With r2SCAN+rVV10, we obtain for the etch step *NbO + *F → NbOF(g) (the Nb is an adatom, and takes F from the terrace) on Nb(110) with 3.3 F/nm² on the terrace (1.23 nm² cell) (remark: the open-shell product is less sure) a zero-point correction to the reaction energy (to the separated products) of -0.03 eV.
With r2SCAN+rVV10, we obtain for the etch step (*Si)2(*SiF)GeF + F(g) → (*Si)2GeF2 + *SiF• (F• breaking the Ge-Si dimer bond, from the Ge side; Ge in place of the reacting Si atom) on mono-F-terminated Si(100)-(2×1) (one F bonded to each dimer atom) (1.18 nm² cell) a zero-point correction to the reaction energy (from the separated reactants to the product) of 0.04 eV.
Calculations on the reaction Cl* + H* → HCl(g) (recombinative desorption) at two neighbouring atoms of a step's edge (Si-Cl and Si-H) on H-precovered 4H-SiC(000-1) surface with bilayer steps, bare only where the reaction needs open sites (2.62 nm² cell) with r2SCAN+rVV10 yield a zero-point correction to the reaction energy (to the separated products) of -0.11 eV.
Calculations on the reaction Si-H + H2 → Si-H + H2 of one molecule with one Si-H bond in amorphous hydrogenated silicon carbide (a-SiC:H) containing 42 at.% hydrogen (Si40C44H60 model) (at one 1.47 Å bond picked for a low transition state, with the attacked Si bonded to 1 H and 3 C, and the leaving H to 1 Si) with r2SCAN+rVV10 (remark: the glass is a bond-switching model; an exchange, so it measures only a rearrangement of the glass) yield a zero-point correction to the reaction energy (from the free gas and the empty glass, with the by-product removed to the gas) of 0.00 eV.
With r2SCAN+rVV10, we obtain for the reaction H2O(g) → OH* + H* (dissociative adsorption; OH goes to the Al atom and H to the N atom) at two top atoms that surface each other across a trough (bare Al and bare N) on AlN(10-10) surface without adsorbates (1.23 nm² cell) a zero-point correction to the reaction energy (from the separated reactants to the product) of 0.08 eV.
With r2SCAN+rVV10, we obtain for the etch step CCl4(g) → CCl2 (on 2 Cu) + 2 Cl (each on 2 Cu), where the CCl2 is held only through its Cl, with no bond from its C to the surface (CCl4 breaking its C-Cl bond) on bare Cu(110) (1.08 nm² cell) (remark: a far lower form of the product probably exists; a structure isn't fully relaxed) a zero-point correction to the reaction energy (from the separated reactants to the product) of -0.06 eV.
Calculations on the reaction In-O + H2O → In-OH + H-O of one molecule with one In-O bond in InGaZnO4 in non-crystalline form (at one 2.19 Å bond picked as typical, with the attacked In bonded to 6 O, and the leaving O to 4 In at angles of 108°, 112° and 139° to the bond) with r2SCAN+rVV10 (remark: a learned potential made the glass; other bonds change too; the attacked bond doesn't fully break) yield a zero-point correction to the reaction energy (from the free gas and the empty glass) of 0.15 eV.
With r2SCAN+rVV10, we obtain for the etch step ClF3(g) → Cl (on 3 Ru) + F (on 2 Ru) + 2 F (each on 3 Ru) (ClF3 breaking its Cl-F bond) on clean Ru(0001) surface (1.01 nm² cell) a zero-point correction to the reaction energy (from the separated reactants to the product) of -0.04 eV.